Computed values

Within LC-ωPBE, Sn₃PtS₇Te (R3m) (ε = +3% along [0001], all other strain components zero) is found to have a calculated smallest direct gap of 5.641 eV.
Within HSE06+D3(BJ), C₁₂H₁₄N₄O₆Cd (P-1) (remark: doubtful) is found to have a directionally averaged hole effective mass (harmonic mean) of 2.976 m0.
Within HSE, LaInS₂ (R-3m) (under biaxial strain of +3% in the (0001) plane) is found to have an a-axis length of 4.373 Å, a unit cell dimension c of 21.71 Å, a crystal density of 4.404 g cm⁻³, an avg. NN distance rNN of 3.021 Å, a shortest S–neighbor distance in the first coordination shell of 2.924 Å and a longest S bond length in the first coordination shell of 3.311 Å.
HfZrPt₂AlBi (I-4) (-2% uniaxial deformation along [001]) was studied in GGA-PBEsol, where its directionally averaged hole effective mass (harmonic mean) equals 0.698 m0, its strain-induced change in total energy equals 3.905 meV/atom and its uniaxial tensile stress (negative in compression) equals -3.006 GPa.